Within PET-OMAD-S (machine-learned potential), MgCd4S5 (I-4m2) is found to have a shear modulus (Hill average) of 16.73 GPa, a Young's modulus (Hill average) of 45.85 GPa, an elastic constant C11 of 86.80 GPa, an elastic constant C12 of 37.77 GPa, an elastic constant C13 of 52.74 GPa and an elastic constant C33 of 70.36 GPa.
AlGa3N4 (Pmm2) was studied in DFT-PBEsol (remark: without LO-TO splitting), where its highest zone-center phonon equals 715 cm⁻¹.
GaAl2Sb3 (Imm2) was studied in SCAN+rVV10, where its computed band gap equals 0.89 eV.
Within DFT-PBEsol, Sr2LuPO6 (Fm-3m) (initial structure: C2/m) is found to have a volume of 11.6 Å³ per atom.
Within DFT-r2SCAN, BeAg2SiTe4 (I-42m) (remark: without LO-TO splitting) is found to have a highest zone-center phonon of 448 cm⁻¹.
BaMgIn2 (Fm-3m) was studied in DFT-PBEsol, where its volume equals 28.7 Å³ per atom.
K2FeGeTe4 (I-42m) (uniaxially strained by -1% along [001]) was studied in r2SCAN+rVV10, where its magnetic moment equals 0.50 μB per atom.
Experiment gives unstrained V3Sn (A15, Pm-3n) a band gap of 0 eV (a metal, no gap). Within DFT-PBEsol, A15 V3Sn ((001) biaxial strain, ε = +1%) is found to have a computed band gap of 0.00 eV.
Y2ScPt6Pd3 (C2/m) ((010) biaxial strain, ε = +0.75%) was studied in DFT-HSE06, where its computed band gap equals 0.00 eV.
Within DFT-r2SCAN, MgSc2Se2Te2 (P1) is found to have a density of 3.745 g/cm³, a mean distance to the nearest neighbour of 2.636 Å, a lattice constant a of 6.095 Å, a lattice constant b of 6.224 Å, a lattice constant c of 7.508 Å and a mean distance from the Sc site to its 4 nearest neighbours of 2.682 Å.
Within HISS, W2Mo (Cmcm) (remark: without LO-TO splitting) is found to have a highest zone-center phonon of 273 cm⁻¹.
TiTa (Imma) was studied in DFT-r2SCAN, where its density of states within about 0.2 eV of the Fermi level equals 1.753 states/eV per atom, its mean Fermi velocity equals 2.968 10⁵ m/s, its Drude plasma energy (mean over directions) equals 5.553 eV and its resistivity times mean free path, ρλ (mean over directions) equals 6.033 10⁻¹⁶ Ω m².
Na2InGaS4 (I-4) was studied in DFT (LDA) (remark: without LO-TO splitting), where its highest zone-center phonon equals 363 cm⁻¹.
La6FeRuBi2 (R3m) was studied in MS-B86bl (remark: doubtful), where its density of states within about 0.4 eV of the Fermi level equals 0.790 states/eV per atom.
Within SG4, BaPdInSi2 (I4mm) is found to have a volume of 21.6 Å³ per atom.
Al3N2P (P3m1) was studied in DFT (LDA), where its density of states within about 0.4 eV of the Fermi level equals 0.056 states/eV per atom.